F on O's site next to a vacancy of N in Si2N2O (Cmc21) (charge +1, spin 1/2, about C1 symmetry, nucleus: Si with 2 N at 1.72 to 1.73 Å, 2.65 Å from the atom with the most spin) was studied in PBEsol on HSE06 geometries (remark: this charge is never the stable one), where its Voronoi spin population of the atom equals 0.196 electrons.

Within hybrid DFT (HSE06), a Hf$_{i}$ center in monoclinic HfO$_{2}$ (P2$_{1}$/c, no. 14) (charge -1, spin 1/2, about C1 symmetry, nucleus: Hf with 7 O at 2.12 to 2.28 Å and 1 Hf at 2.65 Å, 2.65 Å from the atom with the most spin) is found to have a Voronoi spin population of the atom of 0.230 electrons, a s-orbital spin population in the atom's PAW sphere of 0.003 electrons, an integrated p spin density inside the atomic PAW sphere of 0.006 electrons and a d-orbital spin population in the atom's PAW sphere of 0.182 electrons.

The C$_{Si}$–P$_{Si}$ complex in β-Si$_{3}$N$_{4}$ (P6$_{3}$/m, no. 176) (charge 0, spin 1/2, about C1 symmetry, nucleus: Si with 4 N at 1.73 to 1.77 Å, 3.0 Å from the atom with the most spin) was studied in PBEsol on HSE06 geometries, where its Voronoi spin population of the atom equals 0.023 electrons.

Within r2SCAN on HSE06 geometries, a Mn$_{i}$ center in Si (charge +1, spin 2, about C3v symmetry, nucleus: Si with 4 Si at 2.35 to 2.36 Å, 4.53 Å from the atom with the most spin, mean of 6 alike) is found to have a Voronoi spin population of the atom of 0.004 electrons.